Calculated properties

CuScZrSe4 (Imma), at 600 K by r2SCAN meta-GGA -> lattice thermal conductivity within one 100 nm grain (a) 1.5 W/(m K), lattice thermal conductivity within one 100 nm grain (b) 1.4 W/(m K), lattice thermal conductivity within one 100 nm grain (c) 1.3 W/(m K)
Al2 Ca3 P4 (C2/c, No. 15), at 600 K by r2SCAN meta-GGA -> lattice thermal conductivity within one 100 nm grain (a) 1.2 W/(m K), lattice thermal conductivity within one 100 nm grain (b) 1.3 W/(m K), lattice thermal conductivity within one 100 nm grain (c) 1.1 W/(m K)
Ag1 Ca2 F6 (P-1, No. 2), at 300 K by r2SCAN meta-GGA -> lattice thermal conductivity within one 100 nm grain (a) 2.3 W/(m K), lattice thermal conductivity within one 100 nm grain (b) 2.4 W/(m K), lattice thermal conductivity within one 100 nm grain (c) 2.7 W/(m K)
MnTe6O13 (R-3), at 300 K by r²SCAN+U -> lattice thermal conductivity within one 100 nm grain (a) 1.3 W/(m K), lattice thermal conductivity within one 100 nm grain (b) 1.3 W/(m K), lattice thermal conductivity within one 100 nm grain (c) 0.98 W/(m K)
BaSn2S5 (Pccn), at 300 K by r²SCAN+rVV10 -> lattice thermal conductivity within one 100 nm grain (a) 2.0 W/(m K), lattice thermal conductivity within one 100 nm grain (b) 1.1 W/(m K), lattice thermal conductivity within one 100 nm grain (c) 0.62 W/(m K)
In2 Mo1 O8 Sb1 (Cmmm, No. 65), at 600 K by r²SCAN+U -> lattice thermal conductivity within one 100 nm grain (a) 8.1 W/(m K), lattice thermal conductivity within one 100 nm grain (b) 5.1 W/(m K), lattice thermal conductivity within one 100 nm grain (c) 11 W/(m K)
Bi1 Ir1 Mg1 O6 (P-31c, No. 163), at 600 K by r2SCAN meta-GGA -> lattice thermal conductivity within one 100 nm grain (a) 2.5 W/(m K), lattice thermal conductivity within one 100 nm grain (b) 2.5 W/(m K), lattice thermal conductivity within one 100 nm grain (c) 1.2 W/(m K)
wurtz-stannite Cu2MnSiSe4, at 300 K by r2SCAN meta-GGA -> lattice thermal conductivity within one 100 nm grain (a) 1.8 W/(m K), lattice thermal conductivity within one 100 nm grain (b) 1.4 W/(m K), lattice thermal conductivity within one 100 nm grain (c) 1.8 W/(m K)
NaCdAlF6 (Pnma), at 300 K by r2SCAN meta-GGA -> lattice thermal conductivity within one 100 nm grain (a) 1.2 W/(m K), lattice thermal conductivity within one 100 nm grain (b) 2.9 W/(m K), lattice thermal conductivity within one 100 nm grain (c) 1.1 W/(m K)
MgGa2Se2S2 (R-3m), at 300 K by r²SCAN+rVV10 -> lattice thermal conductivity within one 100 nm grain (a) 10 W/(m K), lattice thermal conductivity within one 100 nm grain (b) 10 W/(m K), lattice thermal conductivity within one 100 nm grain (c) 0.80 W/(m K)
Ag2 S1 Sn1 Te2 (Cmc21, No. 36), at 300 K by r²SCAN+rVV10 -> lattice thermal conductivity within one 100 nm grain (a) 0.29 W/(m K), lattice thermal conductivity within one 100 nm grain (b) 0.36 W/(m K), lattice thermal conductivity within one 100 nm grain (c) 0.39 W/(m K)
ordered ZnSe0.2S0.8 (I-4m2, No. 119), at 300 K by r2SCAN meta-GGA -> lattice thermal conductivity within one 100 nm grain (a) 7.7 W/(m K), lattice thermal conductivity within one 100 nm grain (b) 7.7 W/(m K), lattice thermal conductivity within one 100 nm grain (c) 4.4 W/(m K)